Relaxed structures from a DFT study of these cases:
- H2 adsorbed on AlN(0001), with NH2 on three in four of the top Al atoms and NH3 on the rest, carrying the product of N-H* + MoO2Br2 → N-MoO2Br* + HBr
- the reaction MoO2Br* + H2 → MoHO2* + HBr on AlN(0001), with NH2 on three in four of the top Al atoms and NH3 on the rest, carrying the product of N-H* + MoO2Br2 → N-MoO2Br* + HBr
- the reaction MoO2Br* + H2 → MoHOBr(OH)* on AlN(0001), with NH2 on three in four of the top Al atoms and NH3 on the rest, carrying the product of N-H* + MoO2Br2 → N-MoO2Br* + HBr

They can include metastable forms and reference structures, such as a clean host or a free molecule. Learned potentials proposed many of the starting structures, and made any amorphous part.

A slab (Al48BrH37MoN60O2), relaxed in r2SCAN+rVV10 with the first 57 atoms held:
149
Lattice="10.7517 0 0 -5.3759 9.3113 0 0 0 30" pbc="T T F"
H 1.787 0.009 6
H -0.886 1.552 6
H 1.786 3.095 6
H 7.163 3.113 6
H 4.49 4.656 6
H 1.787 6.216 6
H 7.163 6.199 6
H -0.885 7.759 6
H 1.787 9.303 6
N 7.169 0.002 7.022
N 4.48 1.552 7.023
N 9.854 1.552 7.022
N 1.793 3.106 7.022
N 7.169 3.103 7.022
N -0.896 4.656 7.023
N 4.478 4.656 7.022
N -3.583 6.209 7.023
N 1.793 6.206 7.022
N -0.897 7.76 7.023
N 4.48 7.759 7.023
N -3.583 9.31 7.023
Al 3.621 0.063 7.587
Al 0.896 1.552 7.617
Al 6.199 1.552 7.587
Al 3.62 3.04 7.587
Al -1.755 3.167 7.587
Al 0.823 4.656 7.587
Al 6.272 4.656 7.617
Al -1.755 6.144 7.587
Al 3.62 6.271 7.587
Al 0.896 7.76 7.617
Al 6.199 7.759 7.587
Al 3.621 9.248 7.587
N 3.584 0 9.482
N 8.96 0 9.482
N 0.896 1.552 9.482
N 6.272 1.552 9.482
N -1.792 3.104 9.482
N 3.584 3.104 9.482
N 0.896 4.656 9.482
N 6.272 4.656 9.482
N -1.792 6.208 9.482
N 3.584 6.208 9.482
N -4.48 7.759 9.482
N 0.896 7.759 9.482
Al 1.792 0 10.07
Al 7.168 0 10.07
Al -0.896 1.552 10.07
Al 4.48 1.552 10.07
Al 1.792 3.104 10.07
Al 7.168 3.104 10.07
Al -0.896 4.656 10.07
Al 4.48 4.656 10.07
Al -3.584 6.208 10.07
Al 1.792 6.208 10.07
Al -0.896 7.759 10.07
Al 4.48 7.759 10.07
N 1.792 0.004 11.947
N 1.791 3.098 11.945
N 4.481 4.656 11.948
N -3.584 6.205 11.948
N 1.79 6.213 11.95
N -0.89 7.758 11.949
N 1.788 9.308 11.949
N -0.893 1.551 11.951
N 4.482 1.55 11.959
N 7.163 3.105 11.958
N -0.896 4.656 11.956
N 4.48 7.763 11.957
Al 8.951 0.006 12.567
Al 6.275 1.542 12.569
Al 0.898 1.551 12.582
Al -1.791 3.1 12.556
Al 3.579 3.106 12.564
Al 0.905 4.653 12.557
Al 6.268 4.663 12.57
Al -1.791 6.215 12.567
Al 3.581 6.207 12.558
Al -4.472 7.762 12.561
Al 0.895 7.762 12.589
Al -1.793 9.303 12.565
N 8.945 0.005 14.447
N 3.579 3.106 14.442
N 8.954 3.104 14.444
N 0.903 4.653 14.432
N 6.266 4.66 14.448
N -1.791 6.21 14.449
N 3.586 6.21 14.441
N -4.471 7.76 14.44
N -1.791 9.307 14.441
N 6.278 1.543 14.469
N 0.894 1.553 14.455
N 0.896 7.764 14.464
Al 4.474 1.549 14.985
Al 7.166 3.102 15.001
Al -0.888 4.657 14.97
Al 4.482 7.766 14.966
Al 1.796 0.009 15.082
Al 9.856 1.547 15.082
Al 1.781 3.105 15.091
Al 4.474 4.658 15.065
Al -3.584 6.207 15.077
Al 1.79 6.207 15.065
Al -0.898 7.77 15.102
Al 1.793 9.297 15.134
N 1.914 0.138 16.92
N -0.804 1.485 16.908
N 4.347 1.561 16.9
N 1.75 3.182 16.92
N 7.08 3.285 16.914
N 4.469 4.515 16.916
N -0.843 4.694 16.913
N -3.472 6.106 16.923
N 1.644 6.213 16.906
N -1.044 7.719 16.935
N 4.602 7.906 16.891
N 1.855 9.307 16.987
H 3.409 1.125 17.101
H 7.452 4.23 17.11
H 4.585 8.938 17.085
H 6.084 3.445 17.151
H 3.549 4.189 17.214
H 0.035 5.2 17.163
H 1.545 7.164 17.248
H 5.503 7.56 17.221
H -0.009 1.989 17.287
H 4.333 2.513 17.269
H -0.817 3.757 17.311
H -1.645 5.211 17.284
H -2.788 6.773 17.291
H 1.088 0.41 17.435
H -0.398 7.082 17.384
H 3.857 7.485 17.441
H -3.016 8.684 17.409
H 5.024 1.039 17.461
H 1.937 2.392 17.519
H 1.515 3.984 17.48
H 4.722 5.273 17.536
H 2.37 5.794 17.47
H -0.965 8.544 17.515
H 9.187 1.549 17.575
H 7.478 2.63 17.6
H 6.564 5.934 17.612
Mo 7.156 0.186 18.745
O 7.929 1.712 19.1
O 5.478 0.266 19.165
H -0.188 1.459 19.877
Br 2.932 7.615 19.882
H 0.546 1.402 19.986

A slab (Al48BrH37MoN60O2), relaxed in r2SCAN+rVV10 with the first 57 atoms held:
149
Lattice="10.7517 0 0 -5.3759 9.3113 0 0 0 30" pbc="T T F"
H 1.787 0.009 6
H -0.886 1.552 6
H 1.786 3.095 6
H 7.163 3.113 6
H 4.49 4.656 6
H 1.787 6.216 6
H 7.163 6.199 6
H -0.885 7.759 6
H 1.787 9.303 6
N 7.169 0.002 7.022
N 4.48 1.552 7.023
N 9.854 1.552 7.022
N 1.793 3.106 7.022
N 7.169 3.103 7.022
N -0.896 4.656 7.023
N 4.478 4.656 7.022
N -3.583 6.209 7.023
N 1.793 6.206 7.022
N -0.897 7.76 7.023
N 4.48 7.759 7.023
N -3.583 9.31 7.023
Al 3.621 0.063 7.587
Al 0.896 1.552 7.617
Al 6.199 1.552 7.587
Al 3.62 3.04 7.587
Al -1.755 3.167 7.587
Al 0.823 4.656 7.587
Al 6.272 4.656 7.617
Al -1.755 6.144 7.587
Al 3.62 6.271 7.587
Al 0.896 7.76 7.617
Al 6.199 7.759 7.587
Al 3.621 9.248 7.587
N 3.584 0 9.482
N 8.96 0 9.482
N 0.896 1.552 9.482
N 6.272 1.552 9.482
N -1.792 3.104 9.482
N 3.584 3.104 9.482
N 0.896 4.656 9.482
N 6.272 4.656 9.482
N -1.792 6.208 9.482
N 3.584 6.208 9.482
N -4.48 7.759 9.482
N 0.896 7.759 9.482
Al 1.792 0 10.07
Al 7.168 0 10.07
Al -0.896 1.552 10.07
Al 4.48 1.552 10.07
Al 1.792 3.104 10.07
Al 7.168 3.104 10.07
Al -0.896 4.656 10.07
Al 4.48 4.656 10.07
Al -3.584 6.208 10.07
Al 1.792 6.208 10.07
Al -0.896 7.759 10.07
Al 4.48 7.759 10.07
N 1.791 0.002 11.949
N 1.791 3.097 11.944
N 4.478 4.658 11.948
N -3.585 6.209 11.946
N -0.888 7.759 11.949
N 1.79 9.307 11.95
N -0.893 1.547 11.952
N 4.481 1.551 11.956
N 7.163 3.106 11.956
N -0.895 4.655 11.953
N 1.79 6.216 11.952
N 4.48 7.762 11.961
Al -1.788 3.098 12.547
Al 8.951 0.001 12.578
Al 0.899 1.55 12.581
Al 6.274 1.54 12.561
Al 3.579 3.106 12.561
Al 0.906 4.653 12.553
Al 6.266 4.668 12.561
Al -1.793 6.215 12.562
Al 3.581 6.209 12.566
Al -4.474 7.762 12.573
Al 0.897 7.764 12.596
Al -1.794 9.303 12.562
N 3.58 3.105 14.441
N 8.957 3.1 14.434
N 0.904 4.65 14.425
N 6.262 4.666 14.435
N -1.791 6.206 14.438
N -1.79 9.307 14.437
N 8.944 0 14.465
N 6.276 1.548 14.454
N 0.897 1.551 14.452
N 3.584 6.208 14.453
N -4.473 7.757 14.457
N 0.897 7.77 14.479
Al 4.472 1.55 14.974
Al 7.166 3.119 14.955
Al -0.887 4.655 14.956
Al 4.478 7.759 15.003
Al 1.798 0.008 15.086
Al -0.889 1.545 15.075
Al 1.782 3.104 15.09
Al 4.475 4.656 15.063
Al -3.578 6.198 15.093
Al 1.786 6.204 15.072
Al -0.907 7.763 15.095
Al 1.789 9.308 15.153
N 1.935 0.144 16.922
N -0.805 1.488 16.905
N 4.398 1.502 16.906
N 7.013 3.085 16.879
N 1.745 3.167 16.918
N 4.498 4.497 16.92
N -0.872 4.677 16.892
N 7.209 6.047 16.926
N 1.611 6.173 16.903
N -1.093 7.704 16.914
N 4.604 7.874 16.931
N 7.175 0.152 17.017
H 3.465 1.059 17.125
H 6.092 3.53 17.105
H 4.678 8.899 17.111
H 7.017 2.103 17.19
H 3.593 4.114 17.202
H -1.709 5.173 17.224
H -0.001 5.188 17.163
H 5.483 7.446 17.236
H 5.14 0.928 17.316
H -0.047 2.009 17.331
H 4.426 2.422 17.344
H -0.83 3.737 17.281
H 1.392 7.089 17.271
H 1.111 0.42 17.436
H 7.706 3.578 17.426
H -2.953 6.701 17.429
H -0.571 6.989 17.4
H -3.025 8.656 17.384
H 9.15 1.478 17.523
H 1.948 2.378 17.512
H 1.559 3.987 17.472
H 4.643 5.313 17.501
H 6.572 5.578 17.548
H 2.352 5.835 17.501
H 3.844 7.556 17.545
H -0.982 8.493 17.534
Mo 1.806 9.193 18.79
O 2.741 7.771 19.119
O 0.159 8.996 19.273
H -0.261 6.532 19.799
Br 8.113 1.879 19.926
H -0.361 5.797 19.875

A slab (Al48H36MoN60O2), relaxed in r2SCAN+rVV10 with the first 57 atoms held:
147
Lattice="10.7517 0 0 -5.3759 9.3113 0 0 0 30" pbc="T T F"
H 1.787 0.009 6
H -0.886 1.552 6
H 1.786 3.095 6
H 7.163 3.113 6
H 4.49 4.656 6
H 1.787 6.216 6
H 7.163 6.199 6
H -0.885 7.759 6
H 1.787 9.303 6
N 7.169 0.002 7.022
N 4.48 1.552 7.023
N 9.854 1.552 7.022
N 1.793 3.106 7.022
N 7.169 3.103 7.022
N -0.896 4.656 7.023
N 4.478 4.656 7.022
N -3.583 6.209 7.023
N 1.793 6.206 7.022
N -0.897 7.76 7.023
N 4.48 7.759 7.023
N -3.583 9.31 7.023
Al 3.621 0.063 7.587
Al 0.896 1.552 7.617
Al 6.199 1.552 7.587
Al 3.62 3.04 7.587
Al -1.755 3.167 7.587
Al 0.823 4.656 7.587
Al 6.272 4.656 7.617
Al -1.755 6.144 7.587
Al 3.62 6.271 7.587
Al 0.896 7.76 7.617
Al 6.199 7.759 7.587
Al 3.621 9.248 7.587
N 3.584 0 9.482
N 8.96 0 9.482
N 0.896 1.552 9.482
N 6.272 1.552 9.482
N -1.792 3.104 9.482
N 3.584 3.104 9.482
N 0.896 4.656 9.482
N 6.272 4.656 9.482
N -1.792 6.208 9.482
N 3.584 6.208 9.482
N -4.48 7.759 9.482
N 0.896 7.759 9.482
Al 1.792 0 10.07
Al 7.168 0 10.07
Al -0.896 1.552 10.07
Al 4.48 1.552 10.07
Al 1.792 3.104 10.07
Al 7.168 3.104 10.07
Al -0.896 4.656 10.07
Al 4.48 4.656 10.07
Al -3.584 6.208 10.07
Al 1.792 6.208 10.07
Al -0.896 7.759 10.07
Al 4.48 7.759 10.07
N 1.789 0.003 11.949
N 1.79 3.099 11.944
N 4.484 4.656 11.946
N 1.789 6.214 11.947
N 7.166 6.204 11.949
N -0.891 7.761 11.948
N 4.482 1.55 11.96
N -0.892 1.552 11.952
N 7.164 3.102 11.959
N -0.896 4.658 11.952
N 4.479 7.762 11.959
N 1.791 9.309 11.953
Al 8.956 0.007 12.573
Al 6.274 1.542 12.571
Al 0.898 1.552 12.582
Al -1.788 3.102 12.557
Al 3.579 3.108 12.559
Al 0.903 4.656 12.554
Al 6.269 4.659 12.572
Al -1.792 6.215 12.564
Al 3.58 6.203 12.556
Al -4.475 7.759 12.562
Al 0.895 7.762 12.585
Al -1.797 9.304 12.566
N -1.792 3.108 14.44
N 3.58 3.111 14.435
N 0.903 4.659 14.426
N -1.789 6.216 14.441
N 3.585 6.199 14.434
N -4.476 7.753 14.444
N -1.801 9.309 14.446
N 8.959 0.007 14.462
N 6.272 1.541 14.475
N 0.899 1.556 14.458
N 6.271 4.651 14.454
N 0.895 7.766 14.459
Al 4.468 1.551 14.983
Al 7.166 3.1 15.01
Al -0.886 4.667 14.973
Al 4.48 7.755 14.972
Al 1.784 0.001 15.079
Al -0.888 1.554 15.091
Al 1.783 3.115 15.08
Al 4.483 4.656 15.069
Al -3.578 6.203 15.08
Al 1.792 6.212 15.062
Al -0.895 7.772 15.098
Al 1.797 9.294 15.132
N 1.818 0.117 16.929
N -0.916 1.701 16.929
N 4.258 1.667 16.894
N 1.731 3.216 16.908
N 7.345 3.17 16.929
N -0.815 4.776 16.908
N 4.53 4.764 16.926
N -3.458 6.084 16.923
N 1.658 6.217 16.898
N 4.476 7.671 16.907
N -1.036 7.8 16.922
N 7.305 0.002 16.972
H 3.399 1.111 17.113
H 4.007 2.633 17.1
H 8.275 2.727 17.11
H 0.055 5.322 17.129
H 7.397 4.176 17.179
H 4.46 6.66 17.162
H -0.07 2.072 17.344
H -0.739 3.854 17.333
H -1.631 5.258 17.29
H -2.748 6.744 17.255
H 1.493 7.141 17.286
H 3.638 8.134 17.275
H 5.301 8.117 17.302
H 1.016 0.545 17.372
H 1.543 4.064 17.417
H 3.699 4.442 17.408
H -1.261 8.662 17.391
H 9.409 1.024 17.546
H 5.321 4.442 17.466
H 2.385 5.826 17.479
H 6.484 6.15 17.523
H -0.368 7.355 17.538
H -3.267 8.632 17.479
H 4.996 1.435 17.571
H 1.926 2.467 17.552
H 6.712 2.694 17.589
Mo 7.011 0.144 18.717
O 6.095 1.623 19
O 0.905 8.01 19.308
H 8.628 0.247 19.369

A slab (Al48BrH37MoN60O2), relaxed in r2SCAN+rVV10 with the first 57 atoms held:
149
Lattice="10.7517 0 0 -5.3759 9.3113 0 0 0 30" pbc="T T F"
H 1.787 0.009 6
H -0.886 1.552 6
H 1.786 3.095 6
H 7.163 3.113 6
H 4.49 4.656 6
H 1.787 6.216 6
H 7.163 6.199 6
H -0.885 7.759 6
H 1.787 9.303 6
N 7.169 0.002 7.022
N 4.48 1.552 7.023
N 9.854 1.552 7.022
N 1.793 3.106 7.022
N 7.169 3.103 7.022
N -0.896 4.656 7.023
N 4.478 4.656 7.022
N -3.583 6.209 7.023
N 1.793 6.206 7.022
N -0.897 7.76 7.023
N 4.48 7.759 7.023
N -3.583 9.31 7.023
Al 3.621 0.063 7.587
Al 0.896 1.552 7.617
Al 6.199 1.552 7.587
Al 3.62 3.04 7.587
Al -1.755 3.167 7.587
Al 0.823 4.656 7.587
Al 6.272 4.656 7.617
Al -1.755 6.144 7.587
Al 3.62 6.271 7.587
Al 0.896 7.76 7.617
Al 6.199 7.759 7.587
Al 3.621 9.248 7.587
N 3.584 0 9.482
N 8.96 0 9.482
N 0.896 1.552 9.482
N 6.272 1.552 9.482
N -1.792 3.104 9.482
N 3.584 3.104 9.482
N 0.896 4.656 9.482
N 6.272 4.656 9.482
N -1.792 6.208 9.482
N 3.584 6.208 9.482
N -4.48 7.759 9.482
N 0.896 7.759 9.482
Al 1.792 0 10.07
Al 7.168 0 10.07
Al -0.896 1.552 10.07
Al 4.48 1.552 10.07
Al 1.792 3.104 10.07
Al 7.168 3.104 10.07
Al -0.896 4.656 10.07
Al 4.48 4.656 10.07
Al -3.584 6.208 10.07
Al 1.792 6.208 10.07
Al -0.896 7.759 10.07
Al 4.48 7.759 10.07
N 1.788 0.002 11.949
N 1.789 3.098 11.944
N 4.483 4.658 11.944
N 1.792 6.214 11.95
N 7.164 6.207 11.949
N -0.891 7.759 11.948
N -0.893 1.546 11.955
N 4.482 1.55 11.959
N 7.166 3.105 11.955
N -0.893 4.657 11.95
N 4.477 7.765 11.963
N 1.792 9.308 11.952
Al 8.951 0.004 12.586
Al 6.278 1.543 12.563
Al 0.898 1.551 12.584
Al -1.785 3.101 12.553
Al 3.578 3.111 12.554
Al 0.905 4.655 12.556
Al 6.268 4.661 12.569
Al -1.794 6.212 12.559
Al 3.584 6.205 12.564
Al -4.477 7.762 12.571
Al 0.896 7.762 12.586
Al -1.798 9.303 12.56
N -1.786 3.106 14.433
N 3.58 3.113 14.428
N 0.908 4.657 14.43
N 6.271 4.653 14.447
N -1.794 6.207 14.434
N 3.592 6.199 14.444
N -1.8 9.309 14.439
N 8.94 0.003 14.487
N 6.275 1.547 14.458
N 0.9 1.554 14.458
N -4.48 7.76 14.456
N 0.893 7.763 14.462
Al 4.467 1.558 14.951
Al 7.17 3.102 14.993
Al -0.883 4.663 14.971
Al 4.473 7.76 15.004
Al 1.79 0.008 15.093
Al -0.888 1.55 15.092
Al 1.79 3.112 15.084
Al 4.488 4.648 15.076
Al 1.798 6.21 15.06
Al 7.17 6.202 15.078
Al -0.905 7.764 15.077
Al 1.771 9.299 15.148
N 1.872 0.131 16.94
N 4.424 1.57 16.881
N -0.894 1.71 16.922
N 1.767 3.195 16.911
N 7.385 3.175 16.899
N 4.53 4.701 16.93
N -0.79 4.756 16.909
N -3.458 6.064 16.92
N 1.692 6.231 16.901
N -1.071 7.728 16.9
N 4.573 7.663 16.939
N 7.051 0.011 17.005
H 8.32 2.732 17.074
H 7.441 4.187 17.135
H 0.086 5.283 17.135
H 3.531 1.116 17.161
H -2.742 6.722 17.246
H 4.48 6.656 17.181
H 1.561 7.178 17.244
H 5.502 7.972 17.228
H 5.23 1.055 17.251
H -0.02 2.11 17.254
H 4.44 2.516 17.257
H -0.729 3.829 17.328
H -1.594 5.248 17.302
H 1.074 0.52 17.427
H 1.609 4.032 17.448
H 3.719 4.309 17.396
H 2.453 5.849 17.448
H -0.384 7.21 17.43
H -1.168 8.584 17.421
H 2.005 2.432 17.525
H 5.343 4.5 17.492
H 6.503 6.115 17.545
H 3.914 8.199 17.513
H -3.151 8.66 17.475
H 9.545 1.032 17.608
H 6.786 2.724 17.602
Mo 7.206 0.183 18.768
O 3.517 9.287 19.134
O 6.614 1.773 19.155
Br 0.491 7.806 19.961
H 0.128 2.895 22.226
H 0.267 3.601 22.403

A slab (Al48BrH37MoN60O2), relaxed in r2SCAN+rVV10 with the first 57 atoms held:
149
Lattice="10.7517 0 0 -5.3759 9.3113 0 0 0 30" pbc="T T F"
H 1.787 0.009 6
H -0.886 1.552 6
H 1.786 3.095 6
H 7.163 3.113 6
H 4.49 4.656 6
H 1.787 6.216 6
H 7.163 6.199 6
H -0.885 7.759 6
H 1.787 9.303 6
N 7.169 0.002 7.022
N 4.48 1.552 7.023
N 9.854 1.552 7.022
N 1.793 3.106 7.022
N 7.169 3.103 7.022
N -0.896 4.656 7.023
N 4.478 4.656 7.022
N -3.583 6.209 7.023
N 1.793 6.206 7.022
N -0.897 7.76 7.023
N 4.48 7.759 7.023
N -3.583 9.31 7.023
Al 3.621 0.063 7.587
Al 0.896 1.552 7.617
Al 6.199 1.552 7.587
Al 3.62 3.04 7.587
Al -1.755 3.167 7.587
Al 0.823 4.656 7.587
Al 6.272 4.656 7.617
Al -1.755 6.144 7.587
Al 3.62 6.271 7.587
Al 0.896 7.76 7.617
Al 6.199 7.759 7.587
Al 3.621 9.248 7.587
N 3.584 0 9.482
N 8.96 0 9.482
N 0.896 1.552 9.482
N 6.272 1.552 9.482
N -1.792 3.104 9.482
N 3.584 3.104 9.482
N 0.896 4.656 9.482
N 6.272 4.656 9.482
N -1.792 6.208 9.482
N 3.584 6.208 9.482
N -4.48 7.759 9.482
N 0.896 7.759 9.482
Al 1.792 0 10.07
Al 7.168 0 10.07
Al -0.896 1.552 10.07
Al 4.48 1.552 10.07
Al 1.792 3.104 10.07
Al 7.168 3.104 10.07
Al -0.896 4.656 10.07
Al 4.48 4.656 10.07
Al -3.584 6.208 10.07
Al 1.792 6.208 10.07
Al -0.896 7.759 10.07
Al 4.48 7.759 10.07
N 1.792 0.004 11.948
N 1.791 3.098 11.946
N 4.481 4.656 11.948
N -3.584 6.205 11.948
N -0.89 7.758 11.948
N 1.788 9.308 11.949
N -0.893 1.552 11.951
N 4.483 1.551 11.959
N 7.164 3.104 11.958
N -0.896 4.655 11.957
N 1.79 6.213 11.95
N 4.481 7.764 11.957
Al 8.951 0.007 12.568
Al 6.275 1.542 12.569
Al 0.897 1.551 12.583
Al -1.79 3.099 12.558
Al 3.579 3.106 12.563
Al 0.905 4.653 12.558
Al 6.269 4.663 12.569
Al -1.791 6.214 12.567
Al 3.581 6.207 12.557
Al -4.471 7.762 12.561
Al 0.895 7.762 12.589
Al -1.793 9.303 12.564
N 8.946 0.006 14.45
N 3.579 3.106 14.441
N 8.954 3.103 14.448
N 0.903 4.653 14.433
N 6.267 4.659 14.448
N -1.791 6.21 14.449
N 3.586 6.211 14.44
N -4.47 7.76 14.44
N -1.79 9.307 14.44
N 6.278 1.543 14.469
N 0.894 1.552 14.457
N 0.896 7.763 14.465
Al 4.473 1.55 14.983
Al 7.166 3.102 15.002
Al -0.888 4.658 14.971
Al 4.483 7.766 14.965
Al 1.798 0.009 15.081
Al 9.856 1.547 15.088
Al 1.781 3.105 15.092
Al 4.474 4.659 15.061
Al -3.584 6.206 15.078
Al 1.791 6.207 15.064
Al -0.899 7.77 15.102
Al 1.792 9.297 15.134
N 1.917 0.14 16.919
N -0.803 1.485 16.919
N 4.359 1.555 16.899
N 1.741 3.177 16.921
N 7.073 3.284 16.916
N 4.471 4.518 16.91
N -0.84 4.7 16.915
N -3.476 6.11 16.924
N 1.648 6.213 16.906
N -1.042 7.716 16.934
N 4.607 7.902 16.89
N 1.852 9.302 16.989
H 3.424 1.118 17.107
H 6.078 3.463 17.147
H 7.463 4.219 17.117
H 4.593 8.933 17.09
H 3.557 4.181 17.216
H 0.04 5.203 17.163
H 1.554 7.166 17.245
H 5.507 7.549 17.214
H -0.015 2.006 17.29
H 4.358 2.498 17.288
H -0.821 3.766 17.318
H -1.638 5.224 17.283
H -2.787 6.77 17.295
H 1.086 0.425 17.419
H 5.047 1.018 17.431
H -0.378 7.098 17.384
H 3.862 7.481 17.44
H -3.04 8.675 17.414
H 1.951 2.394 17.52
H 1.533 3.987 17.48
H 4.72 5.278 17.529
H 2.378 5.795 17.467
H -1 8.538 17.521
H 9.182 1.553 17.579
H 7.454 2.621 17.604
H 6.57 5.919 17.619
Mo 7.156 0.17 18.749
O 7.892 1.712 19.106
O 5.479 0.223 19.179
H 4.967 3.417 19.686
H 5.247 2.737 19.804
Br 2.956 7.609 19.883

A slab (Al48BrH35MoN60O2), relaxed in r2SCAN+rVV10 with the first 57 atoms held:
147
Lattice="10.7517 0 0 -5.3759 9.3113 0 0 0 30" pbc="T T F"
H 1.787 0.009 6
H -0.886 1.552 6
H 1.786 3.095 6
H 7.163 3.113 6
H 4.49 4.656 6
H 1.787 6.216 6
H 7.163 6.199 6
H -0.885 7.759 6
H 1.787 9.303 6
N 7.169 0.002 7.022
N 4.48 1.552 7.023
N 9.854 1.552 7.022
N 1.793 3.106 7.022
N 7.169 3.103 7.022
N -0.896 4.656 7.023
N 4.478 4.656 7.022
N -3.583 6.209 7.023
N 1.793 6.206 7.022
N -0.897 7.76 7.023
N 4.48 7.759 7.023
N -3.583 9.31 7.023
Al 3.621 0.063 7.587
Al 0.896 1.552 7.617
Al 6.199 1.552 7.587
Al 3.62 3.04 7.587
Al -1.755 3.167 7.587
Al 0.823 4.656 7.587
Al 6.272 4.656 7.617
Al -1.755 6.144 7.587
Al 3.62 6.271 7.587
Al 0.896 7.76 7.617
Al 6.199 7.759 7.587
Al 3.621 9.248 7.587
N 3.584 0 9.482
N 8.96 0 9.482
N 0.896 1.552 9.482
N 6.272 1.552 9.482
N -1.792 3.104 9.482
N 3.584 3.104 9.482
N 0.896 4.656 9.482
N 6.272 4.656 9.482
N -1.792 6.208 9.482
N 3.584 6.208 9.482
N -4.48 7.759 9.482
N 0.896 7.759 9.482
Al 1.792 0 10.07
Al 7.168 0 10.07
Al -0.896 1.552 10.07
Al 4.48 1.552 10.07
Al 1.792 3.104 10.07
Al 7.168 3.104 10.07
Al -0.896 4.656 10.07
Al 4.48 4.656 10.07
Al -3.584 6.208 10.07
Al 1.792 6.208 10.07
Al -0.896 7.759 10.07
Al 4.48 7.759 10.07
N 1.79 0.003 11.947
N 1.789 3.099 11.945
N 4.482 4.658 11.948
N 7.166 6.207 11.948
N -0.889 7.757 11.947
N 1.789 9.307 11.949
N -0.895 1.549 11.955
N 4.482 1.552 11.957
N 7.165 3.106 11.955
N -0.894 4.654 11.955
N 1.792 6.213 11.951
N 4.479 7.765 11.961
Al 8.949 0.004 12.58
Al 6.277 1.543 12.562
Al 0.898 1.551 12.582
Al -1.789 3.1 12.557
Al 3.578 3.109 12.557
Al 0.906 4.655 12.56
Al 6.269 4.662 12.57
Al -1.793 6.212 12.561
Al 3.583 6.208 12.564
Al -4.475 7.762 12.567
Al 0.897 7.761 12.589
Al -1.794 9.302 12.556
N 3.578 3.109 14.434
N 8.956 3.105 14.446
N 0.906 4.655 14.438
N 6.269 4.656 14.448
N -1.793 6.205 14.438
N 3.591 6.209 14.448
N -4.473 7.761 14.448
N -1.79 9.306 14.429
N 8.938 0.004 14.47
N 6.276 1.547 14.454
N 0.898 1.553 14.455
N 0.896 7.762 14.465
Al 4.47 1.554 14.957
Al 7.168 3.099 15.001
Al -0.886 4.66 14.974
Al 4.479 7.763 14.996
Al 1.801 0.01 15.078
Al -0.893 1.55 15.084
Al 1.786 3.106 15.09
Al 4.479 4.655 15.066
Al -3.582 6.203 15.079
Al 1.795 6.21 15.074
Al -0.902 7.763 15.082
Al 1.777 9.302 15.142
N 1.949 0.143 16.918
N -0.771 1.508 16.907
N 4.431 1.526 16.88
N 1.776 3.17 16.921
N 7.095 3.256 16.923
N 4.493 4.493 16.918
N -0.815 4.716 16.915
N -3.481 6.095 16.922
N 1.672 6.224 16.918
N -1.041 7.692 16.909
N 4.639 7.916 16.911
N 7.081 0.057 17.001
H 3.525 1.061 17.136
H 7.519 4.168 17.144
H 4.694 8.951 17.074
H 5.222 0.98 17.237
H 0.032 2.03 17.247
H 6.104 3.471 17.152
H 3.579 4.138 17.204
H 0.066 5.222 17.158
H 5.535 7.534 17.213
H 4.453 2.455 17.302
H -0.797 3.786 17.328
H -1.605 5.249 17.287
H -2.789 6.738 17.312
H 1.62 7.181 17.256
H 1.124 0.469 17.403
H -0.312 7.17 17.378
H -3.098 8.632 17.406
H 2.004 2.384 17.511
H 1.554 3.97 17.49
H 4.691 5.282 17.52
H 2.413 5.798 17.46
H -1.136 8.52 17.474
H 9.247 1.574 17.602
H 7.453 2.558 17.588
H 6.567 5.874 17.608
H 3.914 7.606 17.569
Mo 7.335 0.082 18.76
O 8.031 1.642 19.116
O 3.031 8.091 19.159
Br -0.189 9.19 19.952
